crystal	theory	calculated band gap [eV]	lab value
2H-tin disulfide	HSE06@PBE	2.05	band gap = 2.2 eV (2H, indirect)